formula & system & functional & remark & result \\
\hline
low-density a-InGaZnO4 model with ρ = 5.53 g·cm⁻³ & Ga atom (bonded to 4 O; 3.85 Å from the defect) (the lower in coupling of 2 such) at interstitial H (charge -1; as a hydroxyl; nearest metals Ga at 2.4 Å, Ga at 2.5 Å, Zn at 2.5 Å, Zn at 2.7 Å and In at 2.9 Å) & r2SCAN & such values missed their lab check; a learned potential made the glass; metals trap two of the electrons, and in HSE06 such forms are almost never as stable as charge +1; includes a lasting rearrangement of the glass & quadrupole coupling C_Q of ⁷¹Ga 12.4 MHz; field-gradient asymmetry η 0.19 \\
a-Ga2O3 & Ga atom (bonded to 5 O at 1.87 to 2.17 Å), undefected host, quenched structure no. 4 & HSE06 on r2SCAN geometries & such values missed their lab check; a learned potential made the glass & quadrupole coupling C_Q of ⁷¹Ga -20.3 MHz \\